formula, symmetry, functional, E_f [eV atom⁻¹]
Pr2(CN2)NBr, Cmmm, hybrid DFT (HSE06), -1.3